compound, case, functional, remark, result
B–O bond scission via acidic hydrolysis with H3O⁺(aq) in the B(OH)F–OSi(OH)3 cluster model of borosilicate glass, "3 added explicit waters, c(etchant) = 1 mol/L, associative path instead of the lowest path located", ωB97M-V/SMD//B3LYP-D4, "this method missed its lab check; probably too high, as the hydronium must stay beside the bond", Gibbs energy barrier at 25 °C (largest rise from the reactants or any minimum reached first) 61.1 kJ/mol
the aqueous cleavage of the P-O bond of PH(O)(OCH2CH3)-OCH2CH3 by OH⁻, "3 further explicit waters, etchant at 1 mol/L, associative path", LC-ωPBE-D3(BJ)/SMD//B3LYP-D4, this method missed its lab check, "Gibbs energy barrier at 25 °C (largest rise from the reactants or any minimum reached first) 73.6 kJ/mol; log10 of the Eyring rate per bond in s⁻¹ (25 °C, 1 mol/L of etchant) -0.1"
aqueous silicon–hydrogen bond oxidation in the SiH(GeH3)F–H cluster model of SiGe with HO2⁻ as the oxidizing agent, "1 M etchant, +3 explicit H2O, multi-step oxidation", r²SCAN-D4/SMD//B3LYP-D4, this method missed its lab check, "Gibbs energy barrier at 25 °C (largest rise from the reactants or any minimum reached first) 22.0 kJ/mol; log10 of the Eyring rate per bond in s⁻¹ (25 °C, 1 mol/L of etchant) 8.9"
hydrolysis of the Si–F bond of Si(OH)2F-F in water, "associative mechanism, in pure water, 3 extra water molecules treated explicitly", DLPNO-CCSD(T)/CBS//B3LYP-D4 plus ωB97M-V/SMD solvation, this method missed its lab check, "Gibbs energy barrier at 25 °C (largest rise from the reactants or any minimum reached first) 59.9 kJ/mol; log10 of the Eyring rate per bond in s⁻¹ (25 °C, in pure water) 2.3"
HF-induced Si–Si bond breaking in water at a SiH(OH)-Si edge position of the H-passivated Si10 cage mimicking Si(100), "3 extra explicit H2O, [etchant] = 1 M, associative pathway", LC-ωPBE-D3(BJ)/SMD//B3LYP-D4, this method missed its lab check, "Gibbs energy barrier at 25 °C (largest rise from the reactants or any minimum reached first) 89.8 kJ/mol; log10 of the Eyring rate per bond in s⁻¹ (25 °C, 1 mol/L of etchant) -2.9"
aqueous-phase oxidation of the silicon–germanium bond in SiH2(GeH3)-GeH3 (a model cluster for SiGe) using H2O2 as the oxidant along with NH3, "3 further explicit waters, etchant at 1 mol/L, its parts already together, an alternative to the lowest path found, one-step oxidation", ωB97M-V/C-PCM//B3LYP-D4, this method missed its lab check; ωB97M-V's barriers for Ge and SiGe are far above those from measured etch rates, Gibbs energy barrier at 25 °C (largest rise from the reactants or any minimum reached first) 105.0 kJ/mol
Si-N cleavage reaction in the SiN_x wet etch by aqueous H3PO4 (model cluster Si(OH)3-N(SiH3)2), "3 extra explicit H2O, [etchant] = 1 M, associative pathway", ωB97M-V/SMD//B3LYP-D4, this method missed its lab check; ωB97M-V's Si-N barriers are far below those from measured etch rates, "Gibbs energy barrier at 25 °C (largest rise from the reactants or any minimum reached first) 72.1 kJ/mol; log10 of the Eyring rate per bond in s⁻¹ (25 °C, 1 mol/L of etchant) 0.2; log10 of the second-order Eyring rate constant per bond in L mol⁻¹ s⁻¹ (25 °C, dilute limit) 0.2"
Si–Si bond cleavage in SiH(SiH3)(OH)-SiH3 (a cluster model of silicon) via acid hydrolysis with aqueous H3O⁺, "adduct-free direct alternative to the lowest reaction path identified, at 1 M etchant with 3 more explicit waters", DLPNO-CCSD(T)/CBS//B3LYP-D4 plus ωB97M-V/SMD solvation, "this method missed its lab check; probably too high, as the hydronium must stay beside the bond", Gibbs energy barrier at 25 °C (largest rise from the reactants or any minimum reached first) 168.8 kJ/mol
the aqueous cleavage of the Zr-N bond of Zr(OH)3-NH2 (a cluster model of the oxidised surface of a nitride of Zr) by H3PO4, "3 further explicit waters, etchant at 1 mol/L, an alternative to the lowest path found, a path on which the metal first binds the new group", r²SCAN-D4/SMD//B3LYP-D4, "this method missed its lab check; rough, as a constrained structure stands in for a saddle; the metal has fewer neighbors than in many solids, so may react far more easily than its film; the metal may hold too few waters; ωB97M-V's barriers on metals are below measured ones", Gibbs energy barrier at 25 °C (largest rise from the reactants or any minimum reached first) 43.4 kJ/mol
the aqueous cleavage of the Si-N bond of Si(NH2)3-N(SiH3)2 (a cluster model of silicon nitride) by HF2⁻ with NH4⁺, "3 further explicit waters, etchant at 1 mol/L, its parts already together, an alternative to the lowest path found, associative path", ωB97M-V/SMD//B3LYP-D4, this method missed its lab check; ωB97M-V's Si-N barriers are far below those from measured etch rates, Gibbs energy barrier at 25 °C (largest rise from the reactants or any minimum reached first) 118.0 kJ/mol
HF-induced Si–Si bond scission in the silicon model cluster SiH(OH)2–SiH3 in the aqueous phase, "3 extra explicit H2O, [etchant] = 1 M, associative pathway", PBE0-D3(BJ)/SMD//B3LYP-D4, this method missed its lab check, "Gibbs energy barrier at 25 °C (largest rise from the reactants or any minimum reached first) 69.9 kJ/mol; log10 of the Eyring rate per bond in s⁻¹ (25 °C, 1 mol/L of etchant) 0.5"
aqueous cleavage of the As-O bond of As(OH)2-OAs(OH)2 (a cluster model of the native oxide of a III-V compound of As) by HF2⁻, "1 M etchant, +3 explicit H2O, direct reaction, no adduct formed", ωB97M-V/C-PCM//B3LYP-D4, this method missed its lab check, "Gibbs energy barrier at 25 °C (largest rise from the reactants or any minimum reached first) 49.8 kJ/mol; log10 of the Eyring rate per bond in s⁻¹ (25 °C, 1 mol/L of etchant) 4.1"
the aqueous cleavage of the B-O bond of B(OH)2-OPO(OH)2 (a cluster model of borophosphosilicate glass) by HF2⁻, "3 further explicit waters, etchant at 1 mol/L, associative path", r²SCAN-D4/SMD//B3LYP-D4, this method missed its lab check, "Gibbs energy barrier at 25 °C (largest rise from the reactants or any minimum reached first) 31.8 kJ/mol; log10 of the Eyring rate per bond in s⁻¹ (25 °C, 1 mol/L of etchant) 7.2"
the aqueous cleavage of the Si-N bond of Si(NH2)(OH)2-NH2 (a cluster model of silicon nitride) by water (helped by H3PO4), "3 further explicit waters, etchant at 1 mol/L, associative path", PBE0-D3(BJ)/SMD//B3LYP-D4, this method missed its lab check; ωB97M-V's Si-N barriers are far below those from measured etch rates, "Gibbs energy barrier at 25 °C (largest rise from the reactants or any minimum reached first) 28.6 kJ/mol; log10 of the Eyring rate per bond in s⁻¹ (25 °C, 1 mol/L of etchant) 7.8"
the aqueous cleavage of the Si-O bond of Si(OH)2F-OSiH3 (a cluster model of SiO2) by acid hydrolysis with H3O⁺, "4 further explicit waters, etchant at 1 mol/L, associative path", LC-ωPBE-D3(BJ)/SMD//B3LYP-D4, "this method missed its lab check; probably too high, as the hydronium must stay beside the bond", "Gibbs energy barrier at 25 °C (largest rise from the reactants or any minimum reached first) 70.6 kJ/mol; log10 of the Eyring rate per bond in s⁻¹ (25 °C, 1 mol/L of etchant) 0.4"
aqueous cleavage of the Si-Si bond of SiF-Si under the dimer of a nine-atom cage cut from Si(100) and capped with H (a cluster model of silicon) by HF, "3 extra explicit H2O, [etchant] = 1 M, associative pathway", LC-ωPBE-D3(BJ)/SMD//B3LYP-D4, this method missed its lab check, "Gibbs energy barrier at 25 °C (largest rise from the reactants or any minimum reached first) 100.4 kJ/mol; log10 of the Eyring rate per bond in s⁻¹ (25 °C, 1 mol/L of etchant) -4.8"
Si-O bond-breaking step in wet etching of Al silicate by aqueous HF2⁻ (cluster model Si(OH)3-OAl(OH)2(H2O)), "3 extra explicit H2O, [etchant] = 1 M, associative pathway", ωB97M-V/C-PCM//B3LYP-D4, "this method missed its lab check; the metal has fewer neighbors than in many solids, so may react far more easily than its film; the metal may hold too few waters; forms with a further bridge, which can be much lower, were left out", "Gibbs energy barrier at 25 °C (largest rise from the reactants or any minimum reached first) 49.7 kJ/mol; log10 of the Eyring rate per bond in s⁻¹ (25 °C, 1 mol/L of etchant) 4.1"
aqueous cleavage of the Ge-O bond of Ge(OH)3-OSiH3 (a cluster model of SiGe's oxide) by HF2⁻ with NH4⁺, "3 additional explicit water molecules, 1 M preassociated etchant, associative pathway", ωB97M-V/SMD//B3LYP-D4, this method missed its lab check; the vibrations don't confirm a saddle, "Gibbs energy barrier at 25 °C (largest rise from the reactants or any minimum reached first) 28.6 kJ/mol; log10 of the Eyring rate per bond in s⁻¹ (25 °C, 1 mol/L of preassociated etchant) 7.8"
NH3-induced Si–Si bond scission in the silicon model cluster SiH(SiH3)2–SiH3 in the aqueous phase, "adduct-free direct alternative to the lowest reaction path identified, at 1 M etchant with 3 more explicit waters", LC-ωPBE-D3(BJ)/SMD//B3LYP-D4, "this method missed its lab check; rough, as a constrained structure stands in for a saddle", Gibbs energy barrier at 25 °C (largest rise from the reactants or any minimum reached first) 165.6 kJ/mol
the aqueous cleavage of the Si-C bond of SiF3-CH3 (a cluster model of a low-k organosilicate) by HF, "4 further explicit waters, etchant at 1 mol/L, associative path", ωB97M-V/C-PCM//B3LYP-D4, this method missed its lab check, "Gibbs energy barrier at 25 °C (largest rise from the reactants or any minimum reached first) 150.5 kJ/mol; log10 of the Eyring rate per bond in s⁻¹ (25 °C, 1 mol/L of etchant) -13.6"
"the aqueous cleavage of the Si-Si bond of SiH(OH)-Si on an edge of a ten-atom cage cut from silicon and capped with H, as on a (100) face (a cluster model of silicon) by F⁻", "3 further explicit waters, etchant at 1 mol/L, associative path", r²SCAN-D4/SMD//B3LYP-D4, this method missed its lab check, "Gibbs energy barrier at 25 °C (largest rise from the reactants or any minimum reached first) 45.4 kJ/mol; log10 of the Eyring rate per bond in s⁻¹ (25 °C, 1 mol/L of etchant) 4.8"
acidic hydrolysis of the SiC or SiCO cluster model Si(CH2SiH3)F2-CH2SiH3 at its Si–C bond by H3O⁺ in the aqueous phase, "1 M etchant, +3 explicit H2O, direct reaction, no adduct formed", ωB97M-V/C-PCM//B3LYP-D4, "this method missed its lab check; probably too high, as the hydronium must stay beside the bond", "Gibbs energy barrier at 25 °C (largest rise from the reactants or any minimum reached first) 190.8 kJ/mol; log10 of the Eyring rate per bond in s⁻¹ (25 °C, 1 mol/L of etchant) -20.6"
"SiH2(NH2)–NHSiH3 + HF/H3O⁺ reaction in water (Si–N cleavage, cluster model of H-rich nitride or polysilazane)", "with 3 extra waters treated explicitly, 1 mol L⁻¹ preassembled etchant, via an associative path other than the lowest path identified", ωB97M-V/C-PCM//B3LYP-D4, "this method missed its lab check; rough, as a constrained structure stands in for a saddle; ωB97M-V's Si-N barriers are far below those from measured etch rates", Gibbs energy barrier at 25 °C (largest rise from the reactants or any minimum reached first) 20.9 kJ/mol
breaking of the Si-N bond of the SiN_x model cluster Si(NH2)2F-NHSiH3 by the H3PO4/H3O⁺ pair in water, "with 3 extra waters treated explicitly, 1 mol L⁻¹ preassembled etchant, via an associative path other than the lowest path identified", r²SCAN-D4/SMD//B3LYP-D4, this method missed its lab check; ωB97M-V's Si-N barriers are far below those from measured etch rates, Gibbs energy barrier at 25 °C (largest rise from the reactants or any minimum reached first) 48.1 kJ/mol
HF-mediated hydrolysis of the Si–Br bond on halogen-etched silicon in aqueous media (cluster model: SiH2(SiH3)–Br), "3 extra explicit H2O, [etchant] = 1 M, associative pathway", PBE0-D3(BJ)/SMD//B3LYP-D4, "this method missed its lab check; rough, as its top isn't a saddle", "Gibbs energy barrier at 25 °C (largest rise from the reactants or any minimum reached first, even off the path) 39.1 kJ/mol; log10 of the Eyring rate per bond in s⁻¹ (25 °C, 1 mol/L of etchant) 5.9"
Si-N cleavage reaction in the SiN_x wet etch by aqueous HF (model cluster Si(NH2)(OH)2-NH2), "3 extra explicit H2O, [etchant] = 1 M, associative pathway", ωB97M-V/C-PCM//B3LYP-D4, this method missed its lab check; ωB97M-V's Si-N barriers are far below those from measured etch rates, "Gibbs energy barrier at 25 °C (largest rise from the reactants or any minimum reached first) 25.4 kJ/mol; log10 of the Eyring rate per bond in s⁻¹ (25 °C, 1 mol/L of etchant) 8.3"
Ga–P oxidation by Br2(aq) in GaP modeled as the GaCl2(H2O)-PH2 cluster, "1 M etchant, +3 explicit H2O, multi-step oxidation", r²SCAN-D4/SMD//B3LYP-D4, "this method missed its lab check; the metal has fewer neighbors than in many solids, so may react far more easily than its film; the metal may hold too few waters; ωB97M-V's barriers on metals are below measured ones", "Gibbs energy barrier at 25 °C (largest rise from the reactants or any minimum reached first) 13.6 kJ/mol; log10 of the Eyring rate per bond in s⁻¹ (25 °C, 1 mol/L of etchant) 10.4"
aqueous oxidation of the Si-C bond of Si(OH)3-CH2SiH3 (a cluster model of SiC or SiCO) by H2O2, "1 M etchant, +3 explicit H2O, multi-step oxidation", ωB97M-V/C-PCM//B3LYP-D4, this method missed its lab check, "Gibbs energy barrier at 25 °C (largest rise from the reactants or any minimum reached first) 166.0 kJ/mol; log10 of the Eyring rate per bond in s⁻¹ (25 °C, 1 mol/L of etchant) -16.3"
Al–O bond cleavage in Al(OH)2(H2O)-OAl(OH)2(H2O) (a cluster model of Al2O3) by H3PO4 in aqueous solution, "3 added explicit waters, c(etchant) = 1 mol/L, via initial addition of the new group to the metal", LC-ωPBE-D3(BJ)/SMD//B3LYP-D4, "this method missed its lab check; the metal has fewer neighbors than in many solids, so may react far more easily than its film; the metal may hold too few waters; ωB97M-V's barriers on metals are below measured ones; forms with a further bridge, which can be much lower, were left out", "Gibbs energy barrier at 25 °C (largest rise from the reactants or any minimum reached first) 50.8 kJ/mol; log10 of the Eyring rate per bond in s⁻¹ (25 °C, 1 mol/L of etchant) 3.9"
"Si-H scission by NH3 (aq., SiH(SiH3)2-H cluster for Si)", "1 M etchant, +3 explicit H2O, direct reaction, no adduct formed", ωB97M-V/C-PCM//B3LYP-D4, "this method missed its lab check; rough, as its top isn't a saddle", "Gibbs energy barrier at 25 °C (largest rise from the reactants or any minimum reached first) 167.4 kJ/mol; log10 of the Eyring rate per bond in s⁻¹ (25 °C, 1 mol/L of etchant) -16.5"
HF-mediated hydrolysis of the Si–F bond on halogen-etched silicon in aqueous media (cluster model: Si(SiH3)3–F), "3 extra explicit H2O, [etchant] = 1 M, associative pathway", DLPNO-CCSD(T)/CBS//B3LYP-D4 plus ωB97M-V/SMD solvation, this method missed its lab check, "Gibbs energy barrier at 25 °C (largest rise from the reactants or any minimum reached first) 88.1 kJ/mol; log10 of the Eyring rate per bond in s⁻¹ (25 °C, 1 mol/L of etchant) -2.6"
"scission of the Si–N bond in a corner SiF-NH moiety of the Si4(NH)6 cage, a molecular model of silicon nitride with H substituents at the remaining corners, by aqueous HF2⁻", "3 extra explicit H2O, [etchant] = 1 M, associative pathway", PBE0-D3(BJ)/SMD//B3LYP-D4, this method missed its lab check; ωB97M-V's Si-N barriers are far below those from measured etch rates, "Gibbs energy barrier at 25 °C (largest rise from the reactants or any minimum reached first) 39.9 kJ/mol; log10 of the Eyring rate per bond in s⁻¹ (25 °C, 1 mol/L of etchant) 5.8"